{"formula": "reaction Ru(acac)3* + O* → Ru(acac)2* + CH3C(O)2CHC(CH3)O* on Ru(10-15)", "case": "acac: acetylacetonate", "xc": "optB88-vdW//rev-vdW-DF2", "remark": "the same calculation in rev-vdW-DF2 missed its lab check; the saddle is only one stage's, and another may be higher; the barrier may be far too high, as the path may not begin at the reactant's lowest pose; DFT didn't follow the whole path", "barrier height from the separately adsorbed reactants [eV]": 2.04}
{"formula": "the reaction MoO2Cl2* + B* → MoO2Cl* + BCl* on Mo(110) precovered with 23.2 B per nm²", "case": "1.12 nm² cell", "xc": "r²SCAN+rVV10//rev-vdW-DF2", "remark": "the same calculation in rev-vdW-DF2 missed its lab check on clean surfaces' barriers; the barrier may be far too high, as the path may not begin at the reactant's lowest pose", "barrier height from the separately adsorbed reactants [eV]": 2.47}
{"formula": "AlCl + H → Al + HCl (all species adsorbed on Al-terminated RuAl(100))", "xc": "optB88-vdW//rev-vdW-DF2", "remark": "the same calculation in rev-vdW-DF2 missed its lab check; the path may rise further; only an estimate, as no saddle converged; the top lies below the separated reactants or products", "barrier height from the separately adsorbed reactants [eV]": 1.19}
{"formula": "the reaction Al(CH3CH(CH2)CH3)2* + ScCl3* → Al(CH3CH(CH2)CH3)2Cl* + ScCl2* on Al/Sc-terminated Al3Sc(111)", "xc": "RPBE//rev-vdW-DF2", "barrier height from the separately adsorbed reactants [eV]": 1.18}